Simulation summary

formula, space group, system, theory, remark, result
F_O defect in a-In-Ga-Zn-O with a cation ratio of In:Ga:Zn = 1:4:1, -, average over sites, HSE06 hybrid DFT, a learned potential made the glass; not checked against measurements; a lower hop is often missed; one hop doesn't show how mobile it is, smallest single-hop migration energy barrier for F at charge +1 1.59 eV
non-crystalline Ga-Zn oxide of metal composition Ga:Zn = 1:1, -, "O atom (bonded to 1 Ga and 2 Zn; 2.50 Å from the defect) at an O vacancy (charge 0; the missing O was bonded to 2 Ga and 1 Zn; nearest metals Ga at 1.2 Å, Ga at 1.6 Å, Zn at 2.1 Å, Zn at 2.8 Å and Ga at 3.2 Å)", HSE06 on r²SCAN geometries, "such values missed their lab check; a learned potential made the glass; the sign means little, as η is near 1", C_Q(¹⁷O) 4.56 MHz
Zn on Hf's site near the interface of amorphous HfO2 on amorphous InGa3Zn2O8, -, "5.6 Å into the amorphous HfO2 from interface 2, at a site bonded to 7 O", HSE06 hybrid DFT, one site in one model; shallow levels aren't counted; includes a wider rearrangement of the stack, "stable charge state q at E_F = E_V (amorphous InGa3Zn2O8) 2 e; equilibrium defect charge in the n-type limit, E_F = E_C of amorphous InGa3Zn2O8 -2 e"
"HNEt2 adsorbed on Ir(111), with a quarter layer of O in fcc hollows (2×2)", -, "undissociated, 0.98 molecules/nm²", vdW-DF2, -, minimum N-Ir distance between adsorbate N and surface Ir 2.39 angstrom
zircon-type ZrSiO4, -, iridium atom occupying a silicon lattice site, DD-RSH-CAM, "spin-orbit coupling matters here, and is left out; less sure for a partly filled d or f shell", charge-state transition level (3-/4-) referenced to the VBM 6.55 eV; charge-state transition level (3-/4-) under the CBM 1.45 eV
aqueous cleavage of the Si-O bond of Si(OH)3-OSO2OH (a cluster model of SiO2 in sulfuric acid) by H3PO4 with H3O⁺, -, "microsolvated by 3 additional H2O, c(preassociated etchant) = 1 mol/L, competing associative path, not the lowest path found", PBE0-D3(BJ)/SMD//B3LYP-D4, this method missed its lab check, "free energy of activation ΔG_act (25 °C, max. rise from reactants or any prior minimum) 48.4 kJ/mol"
CH3C(CH3)C(CH3)CH3 adsorbed on the Al/Ru-terminated RuAl(110) surface, -, -, rev-vdW-DF2, this method missed its lab check, energy of adsorption (negative = exothermic) -1.18 eV; energy of formation from CH4(g) and H2(g) 3.30 eV
Y3Al5O12 garnet, -, "calcium atom occupying an aluminum lattice site, Wyckoff 16a site, 6-fold coordinated by O, mean neighbour distance 1.92 Å", r2SCAN meta-GGA, -, calcium Bader net charge at a total defect charge of +1 1.55 e; calcium Bader net charge at a total defect charge of -1 1.53 e
bare Pt(111), -, "reaction WCl4* → WCl3* + Cl* (further dissociation; following WCl5 → WCl4* + Cl*; the grafted W is bonded to three Pt of the surface), 1.07 nm² cell", RPBE//r²SCAN+rVV10, not checked against measurements; its electronic state is in doubt, activation energy 0.07 eV; activation energy of the reverse reaction 0.08 eV
"F-covered AlN(0001), θ = 0.75 per top Al atom", -, "recoil ejection of AlF from the surface, AlF with 3 Al-N bonds to the surface given a translational kick straight out along the normal, its Al starting 1.67 Å under the highest atom, in a 1.00 nm² cell at 0 K", r²SCAN molecular dynamics, not checked against measurements, estimated outward kinetic energy of the ejected AlF after a recoil of 13.59 eV 0.73 eV
complexation equilibrium [Ba(H2O)9]²⁺ + C6H4O2²⁻ ⇌ [Ba(C6H4O2)(H2O)6] + 3 H2O in water, -, "ligand, in any protonation state: catecholate", ωB97M-V/SMD//B3LYP-D4 with 12 explicit outer waters, this method missed its lab check; the method's mean absolute error on like measurements is 2.5 log units, common logarithm of the equilibrium binding constant at 25 °C 4.7; Δ_rG⦵(25 °C) -26.6 kJ/mol
subsurface interstitial H under the stepped Ru(10-15) surface, -, "the most weakly bound atom of an adsorbed layer of 9.9 H atoms/nm² (10 per cell), with the others left on the surface, most stable site up to 2.15 Å deep", BEEF-vdW on rescaled rev-vdW-DF2 geometries, the same calculation in rev-vdW-DF2 missed its lab check on pure metals, relative energy (on-surface hydrogen taken as zero) 0.74 eV
the gas-phase dissociation Ni(Me-amd)2⁺ → Ni(Me-amd) + Me-amd⁺ (rearranged), -, "Me-amd: N,N'-dimethylacetamidinato", ωB97M-V//ωB97X-D3(BJ), not checked against measurements, D(0 K) 5.27 eV
ZB InP, -, "tantalum atom occupying an indium lattice site, total magnetic moment 0 μB for q = +2 and 1 μB for q = +1", HISS, -, offset ΔQ of the potential energy curve minima for charge states +2 and +1 1.60 amu^½ Å; largest single-atom relaxation between charge states +2 and +1 0.05 angstrom
wurtzite ZnO, No. 186, "copper atom occupying a zinc lattice site neighboring a sodium atom occupying a zinc lattice site, charge -1, spin 1/2, about Cs symmetry, nucleus: O with 1 Cu at 1.86 Å, 2 Zn at 1.92 Å and 1 Na at 2.22 Å, 1.86 Å from the atom with the most spin", r²SCAN on HSE06 geometries, in a test radical the isotropic part was over 25% off the all-electron value, ¹⁷O hyperfine coupling (A_xx + A_yy + A_zz)/3 -36.1 MHz; anisotropic ¹⁷O hyperfine coupling constant b (A∥ = a + 2b) -23.6 MHz
wurtzite BeO, -, "Cr(i) diffusion, path: the lowest for long-range travel, charge 0", r2SCAN meta-GGA, not checked against measurements, migration barrier 1.62 eV; migration volume (positive if pressure raises the barrier) 1.8 Å^3
Si (Fd-3m) with Se on 3.12% of the Si sites (1.5×10²¹ cm⁻³), -, "periodic array of neutral dopants, at the undoped r2SCAN lattice", r2SCAN meta-GGA, not checked against measurements, theoretical change in E_g due only to the lattice strain from the dopants 0.011 eV
gas-phase dissociative electron attachment e⁻ + Zr(tBu)(OMe)3 → Zr(OMe)3 + tBu⁻, -, -, B2GP-PLYP-D3(BJ)//ωB97X-D3(BJ), not checked against measurements, thermochemical threshold at 0 K 2.81 eV
"GaN(0001), with three Cl for every four top Ga atoms", -, "one impact of a neutral 50 eV Ar atom, incident along the normal, on a line that passes 1.65 Å from Cl 1.8 Å above the top and 1.91 Å from Cl 1.8 Å above the top, slab at 0 K, depths below the host's highest atom, negative above it", r²SCAN molecular dynamics, "one trajectory, not a mean", distance from the projectile to the nearest atom at 0.8 fs 3.66 angstrom; distance from the projectile to the nearest atom at 5 fs 3.10 angstrom; distance from the projectile to the nearest atom at 9.2 fs 2.57 angstrom; distance from the projectile to the nearest atom at 13.5 fs 2.14 angstrom; distance from the projectile to the nearest atom at 18 fs 1.88 angstrom; distance from the projectile to the nearest atom at 22.9 fs 1.86 angstrom
non-crystalline In-Zn oxide of metal composition In:Zn = 1:1, -, "Zn atom (bonded to 4 O; 3.26 Å from the defect) at interstitial H (charge -1; as a hydroxyl; nearest metals In at 2.2 Å, Zn at 2.3 Å, Zn at 2.3 Å, Zn at 2.5 Å and Zn at 2.8 Å)", HSE06 on r²SCAN geometries, "such values missed their lab check; a learned potential made the glass; it may ionize in a larger cell; metals trap two of the electrons, and in HSE06 such forms are almost never as stable as charge +1", QCC C_Q for Zn-67 22.5 MHz
aqueous-phase reaction between HCl and Al(OH)2(AsH2)(H2O) forming AsH3 and AlCl(OH)2(H2O), -, "in pure water, 1 M undissociated molecules, continuum solvation only", PBE0-D3(BJ)/SMD//B3LYP-D4, checked against only a few measurements, ΔG_rxn at 25 °C -114.8 kJ/mol
SiO2 on (001) silicon, -, Si atom (bonded to 1 H at 1.49 Å and 3 Si at 2.31 to 2.53 Å; 3.9 Å from the defect's centre; 0.9 Å into the Si from the interface) at a regular Si-Si bond with added H (charge -1; 0.3 Å into the amorphous SiO2 from the interface) in a stack, r²SCAN ΔSCF on HSE06 geometries, atoms' shifts narrowly missed their lab check; one small model of the interface; the passivant doesn't stay bonded at the defect; the frozen core made Si's shifts 12% too large in test molecules, Si 2p CLS vs. the average BE inside defect-free Si -1.03 eV
SiH2F adsorbed on Si-terminated ZrSi2(021) (axes c < a < b), -, -, rev-vdW-DF2, this method missed its lab check, "formation energy referenced to gas-phase HF, SiH4 and H2 -2.18 eV"
"the aqueous conversion of [Ce(P2O7)(H2O)6]⁻ (dodecahedral, doublet, ligand bound by 2 phosphoryl O) to [Ce(P2O7)(H2O)6]⁻ (square antiprismatic, doublet, ligand bound by 2 phosphoryl O)", -, "ligand, in any protonation state: pyrophosphate", ωB97M-V/SMD//B3LYP-D4 with 12 explicit outer waters and a learned potential's vibrations, not checked against measurements; unsure by about 10 kJ/mol, standard ΔG at 25 °C 19.0 kJ/mol
an extra Ir atom in amorphous Y2O3, -, "charge +1, mean over cells' lowest sites", r2SCAN meta-GGA, this method missed its lab check; a learned potential made the glass, distance between Ir and the closest atom 2.01 angstrom
non-crystalline In-Ga oxide of metal composition In:Ga = 1:1, -, "O atom (bonded to 1 In and 2 Ga; 3.56 Å from the defect) at an O vacancy holding two H (charge 0; as two H on metals; the missing O was bonded to 3 In and 1 Ga; nearest metals In at 1.9 Å, In at 2.1 Å, Ga at 2.4 Å, In at 2.5 Å and In at 3.9 Å)", r2SCAN meta-GGA, not checked against measurements; a learned potential made the glass; with the core hole its sign may differ, initial-state ΔBE(O 1s) vs. the O mean in the defect-free film -0.15 eV; change in the atom's initial-state O 1s binding energy on introducing the defect 0.10 eV
reaction Al(N(CH3)2)* → Al* + N(CH3)2* on Al/Rh-terminated RhAl(110) precovered with 4.0 Cl per nm², -, periodic surface cell of 1.01 square nanometres, rev-vdW-DF2, "the barrier may be too high, as the path starts above the reactants' lowest state; the layer rearranges into a higher form than its reference, and a lower one may exist", "d(Al–N) at the transition state for the bond being cleaved 2.69 angstrom; ν_imag of the transition state (magnitude, slab frozen) 176 1/cm; net QTAIM charge on the adsorbate in the transition state 0.45 e; ZPE correction to E_a,fwd -0.03 eV"
cubic PtAl2, No. 225, "vacancy-assisted gold migration, substituting for Al, as a complex with a vacant Al site", PBEsol on r²SCAN geometries, not checked against measurements, impurity–vacancy binding energy (positive if attractive) 0.02 eV
the reaction Hf(CH3)2Cp2* → Hf(CH3)Cp2* + CH3* on Hf/N-terminated HfN(100), -, -, RPBE//rev-vdW-DF2, "an adsorbed state has a lower form, perhaps behind a barrier; the reactant is unbound in this method, so this means little", forward activation barrier from the adsorbed reactant 1.13 eV
grain-boundary diffusion of C along the Σ11 (113)[1-10] symmetric tilt boundary of fcc Cu, -, -, DFT (PBEsol), the same calculation in r2SCAN missed its lab check, "Q ∥ [1-10] (incl. any defect formation) 1.43 eV; Q ∥ [33-2] (incl. any defect formation) 1.49 eV; activation energy difference relative to bulk diffusion, along the easiest direction 0.23 eV; lowest grain-boundary diffusion activation energy relative to bulk, including the segregation energy -0.56 eV"
4H-SiC, -, "rhodium atom occupying a silicon lattice site, 4H polytype, charge -1, spin 1, on the hexagonal site of Si, about Cs symmetry, nucleus: C with 3 Si at 1.83 to 1.84 Å and 1 Rh at 2.06 Å, 2.06 Å from the atom with the most spin", HSE06 hybrid DFT, the ground state is unsure, A_iso(¹³C) 12.1 MHz; b(¹³C) (where A∥ = a + 2b) 7.18 MHz; site spin magnetisation (Voronoi-cell integration) 0.184 electrons; s-orbital spin population in the atom's PAW sphere 0.006 electrons; N_p↑ − N_p↓ in the atom's PAW sphere 0.082 electrons
HfZrO4, No. 2, "lead atom occupying a zirconium lattice site, alloy with ordered site occupancies", HSE06 hybrid DFT, -, "nearest-neighbor Pb-O distance (charge state 0) 2.10 angstrom; Pb off-site displacement, q = 0 0.04 angstrom; nearest-neighbor Pb-O distance (charge state -2) 2.25 angstrom; Pb off-site displacement, q = -2 0.11 angstrom"